ZnIrY (No. 189)
functional: DFT (r2SCAN)
incompressibility: 121 GPa

Ti2Ta5V2Ge3C6 (P-6m2)
functional: DFT (r2SCAN)
incompressibility: 222 GPa